Mo(NMe2)4 adsorbed on bare Co(0001), coverage 0.68 per nm², intact by rev-vdW-DF2 → shortest Mo(adsorbate)-Co(surface) bond length 2.42 angstrom